YInI$_6$ [C2], two-dimensional structure, 2 monolayers by HSE06+D3 -> conduction band minimum below the vacuum level 4.43 eV
ScAu$_8$Ag$_2$, (100) surface slab, with a thickness of about 14 Å, orientation given in the ordered crystal's own axes by vdW-DF3-opt2 -> E$_{vac}$ − E$_F$ 4.72 eV
MnCo2Ga3 [P4/mmm], neutral Co vacancy, 24-atom cell by r2SCAN (remark: doubtful) -> average outward relaxation of the first-neighbor shell around the defect -0.017 angstrom, displacement d$_{max}$ of the most displaced host atom 0.055 angstrom
ordered Sn$_{0.25}$Si$_{0.75}$ [Pm], Bi$_{\mathrm{Sn}}$ center (site 3 of 3), 1 of 6 replaced by r²SCAN+SOC (remark: doubtful: it includes the strain energy of another functional's geometry) -> substitution energy E$_{sub}$ 0.98 eV